crystal	space group	functional	result
RbLi2BiBrCl5	P1	r²SCAN	average high-frequency dielectric constant 2.790; static refractive index n(0) averaged over directions 1.670
rhombohedral Ba4As2HBr	#166	GGA-PBEsol	lowest optical-branch frequency at the BZ center (negative for an imaginary mode) 36.33 cm^-1